DFT results

Formula & Symmetry & Theory & Remark & Energy relative to the composition-weighted average of Ga3AlP3As and Ga3AlN3As in their Pm forms [meV atom⁻¹] \\
\hline
AlGa3PN2As & Pm & HSE06 hybrid DFT & doubtful: it includes the strain energy of another functional's geometry & 20.72 \\
AlGa3P2NAs & Pm & rMS-RPBEl & - & 105.5 \\